Calculated properties

- amorphous InGaZnO4, O atom (bonded to 3 In and 1 Zn; 3.08 Å from the defect) at interstitial H (charge -1; as H on metal; nearest metals In at 1.8 Å, In at 2.0 Å, Ga at 3.0 Å, Ga at 3.0 Å and In at 3.1 Å): HSE06 on r²SCAN geometries (remark: such values missed their lab check; a learned potential made the glass; usually not the lowest form at this charge; includes a lasting rearrangement of the glass) quadrupole coupling C_Q of ¹⁷O -1.86 MHz